Within r2SCAN+rVV10, rhombohedral CdGa4Sb4S [#160] (calculated at 300 K) is found to have a lattice thermal conductivity within one 100 nm grain (a) of 6.6 W/(m K), a lattice thermal conductivity within one 100 nm grain (b) of 6.6 W/(m K) and a lattice thermal conductivity within one 100 nm grain (c) of 3.1 W/(m K).